Computed values

| Formula | Space group | System | Method | Remark | Result |
|---|---|---|---|---|---|
| ordered Hf$_{0.5}$Zr$_{0.5}$O$_{2}$ | Pc, #7 | Ta incorporated on the Hf sublattice adjacent to Sc incorporated on the Hf sublattice, polar orthorhombic polymorph, (001) planes occupied alternately by hafnium and zirconium, defect with net charge -1, electron spin 1/2 and symmetry close to C1 | DD-PBE0 on HSE06 geometries | - | sum of Hf atomic spin populations 0.01 electrons; sum of O atomic spin populations 0.23 electrons; sum of Sc atomic spin populations 0.00 electrons; sum of Ta atomic spin populations 0.68 electrons; sum of Zr atomic spin populations 0.08 electrons |
| ferroelectric orthorhombic HfO$_{2}$ | - | Sc incorporated on the Hf sublattice, q = 0, S = 1/2, approximately C1 symmetry | PBEsol on HSE06 geometries | a lower, rearranged state exists; the electron may be partly the host's own | sum of Hf atomic spin populations -0.03 electrons; sum of O atomic spin populations 1.04 electrons; sum of Sc atomic spin populations -0.01 electrons |
| tetragonal HfSiO$_{4}$ | I4$_{1}$/amd, #141 | Ti incorporated on the Hf sublattice, spin-1/2 center with net charge -1 and nearly D$_{2d}$ geometry | DD-PBE0 on HSE06 geometries | - | sum of Hf atomic spin populations 0.00 electrons; sum of O atomic spin populations 0.07 electrons; sum of Si atomic spin populations 0.01 electrons; sum of Ti atomic spin populations 0.92 electrons |